DFT results

NdCu3Ni4O12 (space group Im-3) by r2SCAN meta-GGA -> O$_{2}$ release energy 0.83 eV per molecule, weight fraction released as O$_{2}$ in the first step 2.5 %